crystal	space group	system	functional	remark	result
TaNbO5	Pmc21	-4.5% uniaxial strain along [100], other dimensions held	GGA-PBEsol	-	hole mass (harmonic mean over directions) 1.617 m_e; energy relative to the unstrained cell 28.22 meV/atom; uniaxial stress, positive in tension -15.46 GPa
ScInGa2O6	R3	at 3 GPa	GGA-PBE	-	hole mass (harmonic mean over directions) 1.898 m_e
Ga2 In3 N6 Sc1	C2/m, monoclinic	-	mBJ	-	hole mass (harmonic mean over directions) 0.694 m_e
Cd4SbB3O10	Cm	-2% biaxial strain in the (010) plane	DFT-LDA	-	hole mass (harmonic mean over directions) 2.666 m_e
ordered Hf0.25Ti0.75O2	C2/m, monoclinic	-1.5% uniaxial strain along [010]	GGA-PBEsol	-	hole mass (harmonic mean over directions) 3.374 m_e; energy relative to the unstrained cell 3.109 meV/atom; uniaxial stress, positive in tension -5.994 GPa
calcium titanium trioxide (CaTiO3)	R3m, rhombohedral	-	BLYP	-	hole mass (harmonic mean over directions) 1.317 m_e
TiSiO4	P2	-	SCAN	doubtful	hole mass (harmonic mean over directions) 2.083 m_e
Bi1 Li2 Nb1 O6	R-3, rhombohedral	+1% biaxial strain in the (0001) plane, other dimensions held	GGA-PBE	doubtful	hole mass (harmonic mean over directions) 2.280 m_e
1T-SnSe2	P-3m1	-	DFT-LDA	-	hole mass (harmonic mean over directions) 0.936 m_e
La2 O6 Sc1 Y1	Amm2, orthorhombic	at 5 GPa	r²SCAN	doubtful	hole mass (harmonic mean over directions) 1.226 m_e
ordered W0.5Mo0.5S0.75Se1.25	P3m1, trigonal	-1.5% biaxial strain in the (0001) plane	GFN1-xTB (tight binding)	doubtful	hole mass (harmonic mean over directions) 1.218 m_e
ordered CsSnCl1.5Br1.5	P-4m2, tetragonal	-	DFT-LDA	-	hole mass (harmonic mean over directions) 0.053 m_e